Compound  Space group  System  Functional  Remark  Result
rearranged, initially bare β-Ga₂O₃(010) with 2.9 O/nm² each replaced by 2 F  -  1.37 nm² supercell  r2SCAN+rVV10  a rebuilt layer, which a real surface needn't reach  ΔV_vac relative to the unmodified surface, referenced to the bulk-like potential in the slab interior -0.91 eV
reaction CHOH* → CH* + OH* on Ir(111) precovered with 7.8 CH per nm²  -  supercell area of 1.03 nm²  rev-vdW-DF2  this method missed its lab check on clean surfaces' barriers  energy barrier for the surface reaction from the adsorbed initial state 0.73 eV; reverse barrier referenced to the products adsorbed separately 0.73 eV; E_TS(covered) − E_TS(clean), both relative to the gas phase 0.48 eV
water-induced Si–Ge bond scission in aqueous Si(GeH₃)(OH)₂-GeH₃ (a molecular model of SiGe)  -  associative pathway in pure water, 3 extra explicit H2O  B3LYP-D4/C-PCM  this method missed its lab check; ωB97M-V's barriers for Ge and SiGe are far above those from measured etch rates  Gibbs free energy at 25 °C of the upper point relative to the lower point (points taken from the ωB97M-V barrier) 84.2 kJ mol⁻¹
first intermediate in the aqueous cleavage of the Si-N bond of Si(NHSiH3)2F-NHSiH3 (a cluster model of silicon nitride) by water (helped by F⁻)  -  3 further explicit waters, etchant at 1 mol/L, associative path; at this point: adduct  B3LYP-D4/C-PCM  -  internuclear distance of the scissile Si–N bond to the leaving group 1.758 Å; interatomic distance between Si and O in the new bond 1.839 Å; angle θ between the newly formed bond and the bond to the leaving group (LG) 90 °
Ag occupying Al sites at a symmetric tilt boundary in CsCl-type RuAl (Σ = 5, boundary plane (310), tilt axis [001])  -  solute coverage of 3.55 nm⁻²  LAK + Landauer transport  the same calculation in r2SCAN missed its lab check on pure metals' clean boundaries; the functionals differ widely on the added resistance; may not be converged  impurity-induced excess boundary resistance (resistance × area) 0.3 fΩ m²; areal resistance 2.87 fΩ m²; mean electron reflectivity 78.9 %; Landauer G/A 0.2748 ×10¹⁵ S/m²
hexagonal zinc oxide (ZnO)  P6₃mc, no. 186  wurtzite, uniaxial tension along [0001], all other stress components relaxed  r²SCAN  -  lowest vibrational frequency of a small supercell strained 15% in tension (rigid translations removed, imaginary shown as negative) 2.15 THz
gaseous octamethylcyclotetrasiloxane (OMCTS)  -  O atom (bonded to 2 Si; one of 4 alike), in the isolated-molecule limit  r2SCAN+rVV10  -  r(O-Si) 1.64 Å
Ba-substituted m-phase ZrO₂ (P21/c) with a Ba cation fraction of 6.25% and a compensating O-vacancy fraction of 3.12%  -  epitaxially strained to the (111) plane of the polar phase at -2% biaxial strain, in its own lowest-energy orientation, single Zr₃₀Ba₂O₆₂ SQS  GGA-PBEsol  not checked against measurements  ε_r^S (static, mean) 22.3; out-of-plane static dielectric constant at constant strain, long axis about 55° and twofold axis about 55° off the film normal, the normal lying in its acute angle 22.4; direction-averaged optical permittivity 5.28; lowest principal static dielectric constant at constant strain 17.6; intermediate principal value of the clamped static dielectric tensor 22.9; largest principal static relative permittivity ε^S 26.3
zinc blende Si₀.₅Ge₀.₅  F4̄3m, no. 216  vacancy–H defect pair (Vac_{Si}–Hᵢ), an ordered alloy, charge -1, C3v symmetry, local vibrational mode: the highest of 2, mainly a stretch of Ge-H  HSE06 at r2SCAN's lattice  the ground state's spin is unsure; another spin is lower in r2SCAN  harmonic vibrational frequency (64-site supercell, single k-point) 2001 cm⁻¹
Σ97 (5 5 12)[1-10] symmetric tilt grain boundary in bcc Mo  -  -  r²SCAN  this method missed its lab check  grain boundary energy (γ_gb) 1.678 J m⁻²; ΔV/A 0.21 Å
gaseous ZrF4(C2H4)  -  name: (ethylene)tetrafluorozirconium  ωB97M-V//ωB97X-D3(BJ)  not checked against measurements  vertical IP 11.62 eV; adiabatic ionisation potential (AIP) for forming the cation as weakly bound fragments 10.12 eV; AEA 1.15 eV; vertical detachment energy of the anion 2.61 eV
CH₃CCH adsorbed on the Al/Rh termination of RhAl(110)  -  -  rev-vdW-DF2  -  nearest surface Rh distance from adsorbate C 2.12 Å; nearest surface Al distance from adsorbate C 2.23 Å; intra-adsorbate C–H bond length 1.10 Å; maximum C–C bond distance in the adsorbate 1.51 Å